Task: estimate the DFT-HSE06 result for $\mathrm{P_{S}}$ (4-fold site) in TiVS$_{3}$ (P2$_{1}$/m, #11) (1-in-18 replacement).
Answer: average DOS within approximately ±0.4 eV of the Fermi level 0.407 states/eV per atom

Q: What does DFT-PBEsol give for Ca2NbNi3As4 (P-4m2)?
A: The average DOS within approximately ±0.4 eV of the Fermi level is 0.492 states/eV per atom.

Task: estimate the DFT-PBEsol result for $\mathrm{W_{Sc}}$ in MgSc$_{2}$Al$_{9}$ (P4/mmm, #123) (1-in-8 replacement).
Answer: average DOS within approximately ±0.4 eV of the Fermi level 0.410 states/eV per atom

Q: What does DFT (LDA) give for Ni substituting for Fe in FeGe2 (I4/mcm) (1 in 8)?
A: The average DOS within approximately ±0.4 eV of the Fermi level is 0.517 states/eV per atom, the spin polarisation near the Fermi level is -17.89 %, the M$_{tot}$ per cell is 8.208 μB and the largest local magnetic moment (spin contribution) is 1.742 μB.

Q: What does HISS give for SnSi$_{5}$ (Cmc2$_{1}$, #36)?
A: The average DOS within approximately ±0.4 eV of the Fermi level is 0.009 states/eV per atom.

Q: What does OFR2 give for neutral $\mathrm{v_{O}}$ (next to 2 V and 1 W) in W$_{2}$TiVO$_{8}$ (P2/m, #10) (supercell size: 24 atoms) (remark: not the ground state)?
A: The average DOS within approximately ±0.4 eV of the Fermi level is 0.392 states/eV per atom, the spin polarisation near the Fermi level is 17.25 %, the M$_{tot}$ per cell is 5.557 μB and the largest local magnetic moment (spin contribution) is 1.978 μB.

Q: What does r2SCAN+SOC give for $\mathrm{Zn_{Ge}}$ (next to 3 Hf and 6 Rh) in HfRhGe (P31m, #157) (1-in-9 replacement)?
A: The average DOS within approximately ±0.4 eV of the Fermi level is 0.529 states/eV per atom.

Q: What does DFT-r2SCAN give for $\mathrm{Ti_{In}}$ in PdIn (Pm$\bar{3}$m, #221) (1-in-16 replacement)?
A: The average DOS within approximately ±0.4 eV of the Fermi level is 0.425 states/eV per atom.

Task: estimate the DFT-PBEsol result for $\mathrm{Ge_{Sb}}$ in Y$_{2}$Sb (I4/mmm, #139) (1-in-10 replacement).
Answer: average DOS within approximately ±0.4 eV of the Fermi level 1.037 states/eV per atom

Q: What does DFT-HSE06 give for CoCu$_{6}$Al (Pmmm, #47)?
A: The average DOS within approximately ±0.4 eV of the Fermi level is 0.262 states/eV per atom and the largest local magnetic moment (spin contribution) is 2.032 μB.

Task: estimate the r2SCAN-L result for neutral $\mathrm{C_{i}}$ in Hf$_{6}$NbC$_{7}$ (R$\bar{3}$m, #166) (supercell size: 42 atoms).
Answer: average DOS within approximately ±0.4 eV of the Fermi level 0.200 states/eV per atom

Task: estimate the HISS result for $\mathrm{Mo_{Ti}}$ in C49 TiSi$_{2}$ (Cmcm, #63) (with 25% molybdenum).
Answer: average DOS within approximately ±0.4 eV of the Fermi level 0.291 states/eV per atom

Q: What does r2SCAN+SOC give for Ga substituting for Al (site 2 of 3) in Ti4TaAl5 (P4/mmm) (1 in 20)?
A: The average DOS within approximately ±0.4 eV of the Fermi level is 0.729 states/eV per atom.

Q: What does DFT-r2SCAN give for HfPt$_{2}$Ag (P4/mmm, #123)?
A: The average DOS within approximately ±0.4 eV of the Fermi level is 0.258 states/eV per atom.

Task: estimate the DFT-HSE06 result for a neutral Y vacancy (next to 2 Al and 5 Ga) in Y4Ga3Al (Pmm2) (32-atom cell).
Answer: average DOS within approximately ±0.4 eV of the Fermi level 0.565 states/eV per atom

Task: estimate the HLE17 result for $\mathrm{Pb_{Al}}$ in Al (I4/mmm, #139) (1-in-36 replacement).
Answer: average DOS within approximately ±0.4 eV of the Fermi level 0.394 states/eV per atom

Q: What does DFT-r2SCAN give for a neutral N interstitial in RuPtO4 (P21/c) (24-atom cell)?
A: The average DOS within approximately ±0.4 eV of the Fermi level is 0.410 states/eV per atom.

Q: What does SOGGA give for WB (C2/c)?
A: The average DOS within approximately ±0.4 eV of the Fermi level is 0.378 states/eV per atom.

Q: What does DFT-r2SCAN give for neutral $\mathrm{V_{Si}}$ in Pd$_{5}$Si (Cmcm, #63) (supercell size: 36 atoms)?
A: The average DOS within approximately ±0.4 eV of the Fermi level is 0.734 states/eV per atom.

Q: What does HISS give for $\mathrm{Ti_{Nb}}$ in MgNbPd$_{6}$ (P4/mmm, #123) (1-in-4 replacement)?
A: The average DOS within approximately ±0.4 eV of the Fermi level is 0.262 states/eV per atom.

Task: estimate the DFT-r2SCAN result for Ca2Zn3Ga4Si (C222).
Answer: average DOS within approximately ±0.4 eV of the Fermi level 0.232 states/eV per atom

Task: estimate the DFT-HSE06 result for $\mathrm{N_{P}}$ in NaCl-type InP (1-in-16 replacement).
Answer: average DOS within approximately ±0.4 eV of the Fermi level 0.238 states/eV per atom

Task: estimate the DFT-r2SCAN result for neutral $\mathrm{V_{Zr}}$ (8-fold site) in Zr$_{3}$Pd$_{4}$Sb$_{4}$ (P1, #1) (supercell size: 33 atoms).
Answer: average DOS within approximately ±0.4 eV of the Fermi level 0.436 states/eV per atom

Q: What does DFT-PBEsol give for $\mathrm{Hf_{Ti}}$ (next to 2 Al and 10 Ti) in Ti$_{8}$Al (I4/mmm, #139) (1-in-24 replacement)?
A: The average DOS within approximately ±0.4 eV of the Fermi level is 1.316 states/eV per atom.

Task: estimate the DFT-PBEsol result for neutral $\mathrm{Y_{i}}$ in YW$_{4}$O$_{12}$ (I4/mmm, #139) (supercell size: 34 atoms).
Answer: average DOS within approximately ±0.4 eV of the Fermi level 0.245 states/eV per atom

Task: estimate the HISS result for $\mathrm{Au_{Pd}}$ in Heusler TiPd$_{2}$In (1-in-16 replacement).
Answer: average DOS within approximately ±0.4 eV of the Fermi level 0.550 states/eV per atom

Task: estimate the DFT-PBEsol result for neutral $\mathrm{V_{Al}}$ in In$_{2}$Al$_{2}$NAs$_{3}$ (Amm2, #38) (supercell size: 32 atoms).
Answer: average DOS within approximately ±0.4 eV of the Fermi level 0.301 states/eV per atom

Task: estimate the MN12-SX result for neutral $\mathrm{N_{P}}$ (site 2 of 2) in B$_{6}$N$_{3}$P$_{2}$As (P3m1, #156) (supercell size: 48 atoms).
Answer: average DOS within approximately ±0.4 eV of the Fermi level 0.015 states/eV per atom

Q: What does HISS give for $\mathrm{Mg_{Ni}}$ in NiSi (Pmmn, #59) (1-in-16 replacement)?
A: The average DOS within approximately ±0.4 eV of the Fermi level is 0.246 states/eV per atom.

Task: estimate the DFT-HSE06 result for Pd$_{8}$Cu$_{3}$ (C2/m, #12).
Answer: average DOS within approximately ±0.4 eV of the Fermi level 0.755 states/eV per atom

Q: What does DFT-PBEsol give for $\mathrm{Na_{Ca}}$ (next to 8 Ge and 4 Pt) in Ca$_{2}$PtGe$_{3}$ (P6/mmm, #191) (1-in-8 replacement)?
A: The average DOS within approximately ±0.4 eV of the Fermi level is 0.298 states/eV per atom.

Q: What does DFT-r2SCAN give for URhGa (P$\bar{6}$2m, #189)?
A: The average DOS within approximately ±0.4 eV of the Fermi level is 1.033 states/eV per atom, the spin polarisation near the Fermi level is 43.29 % and the largest local magnetic moment (spin contribution) is 2.100 μB.